DFT results

- BaGa$_2$Se$_4$ [Cccm]: r2SCAN+rVV10 closest Ga–Se contact distance 2.40 Å, closest Ba–Se contact distance 3.36 Å
- Dy$_2$S$_5$Sn [Pbam]: r²SCAN closest Sn–S contact distance 2.55 Å, closest Dy–S contact distance 2.74 Å